Computed values

compound & space group & system & experiment & method & remark & energy of formation [eV per atom] \\
\hline
Cs$_{2}$CdGeO$_{4}$ & I$\bar{4}$, no. 82 & - & - & HSE06 & - & -1.61 \\
Cs4CuAgAs2 & C2/m & - & - & WC & doubtful: it includes the strain energy of another functional's geometry & -0.39 \\
Mg$_{3}$HgZnS$_{5}$ & R3m, no. 160 & - & - & mBEEF & doubtful: it includes the strain energy of another functional's geometry & -1.18 \\
Cu$_{2}$GeS$_{3}$ & Cm, no. 8 & Cm ordering & Cu2GeS3 (Cc): formation enthalpy = -226 kJ/mol (298 K, EMF) & AM05 & doubtful: it includes the strain energy of another functional's geometry & -0.22 \\
Sc$_{4}$PtNi$_{2}$Sn & R$\bar{3}$m, no. 166 & - & - & r²SCAN & - & -0.72 \\
CuCd$_{2}$InSe$_{4}$ & Cm, no. 8 & - & - & vdW-DF-C09 & - & -0.41 \\
Mg6MnAs2 & P-62m & - & - & r²SCAN & - & -0.25 \\
ZnMnSi & P4/nmm, no. 129 & - & - & PBEsol & not the ground state & -0.17 \\
Ta$_{3}$W$_{4}$ & R3m, no. 160 & - & - & vdW-DF3-opt1 & doubtful: it includes the strain energy of another functional's geometry & -0.09 \\
TiV$_{2}$C$_{2}$ & Immm, no. 71 & - & - & r2SCAN+rVV10 & doubtful: it includes the strain energy of another functional's geometry & -0.77 \\
V$_{3}$Mo$_{3}$Sb$_{2}$ & R32, no. 155 & - & - & RPA@r2SCAN & - & -0.19 \\
AgRhSi$_{2}$ & P2$_{1}$/m, no. 11 & - & - & PET-OMat-S (machine-learned potential) & - & -0.24 \\